First-principles data

Mg2Ag2Al (space group C2/c) by r2SCAN meta-GGA -> width of the photon-energy range with hyperbolic dispersion 0.00 eV, average imaginary part of the interband relative permittivity (800–2500 nm) 27
Ag2Ga5Al5 (space group C2/m) by r2SCAN meta-GGA -> width of the photon-energy range with hyperbolic dispersion 0.00 eV, average imaginary part of the interband relative permittivity (800–2500 nm) 115